First-principles data

The reaction F* + HfCl4 → Cl* + HfFCl3 at a full inhibitor layer of aniline (bound by aniline → aniline*; 0.9 per nm²) on amorphous Al2O3 with 7.2 F per nm² (1.11 nm² cell) was studied in r2SCAN+rVV10 (remark: one patch of a glass that a learned potential made; the slab has a lower form), where its reacting Hf-F distance at the transition state equals 2.15 Å, its reacting Cl-Al distance at the transition state equals 2.99 Å, its reacting Hf-Cl distance at the transition state equals 2.49 Å and its reacting F-Al distance at the transition state equals 1.73 Å.